dimerized Si(100) (2×1) with a monolayer of F, one on each dimer atom, Al atom (bonded to 2 C and Cl, and to F of the surface) of intact adsorbed AlMe2Cl, areal coverage of 0.85 per square nanometer by r2SCAN+rVV10 (remark: at best metastable, as a reacted form is lower) => d_min(Al–C) 1.93 Å, distance from Al to its farthest bonded C neighbor 1.94 Å, aluminum–chlorine bond length 2.20 Å, length of the Al-F bond to the substrate 1.96 Å, vertical position with respect to the top non-H surface atom prior to adsorption 1.2 Å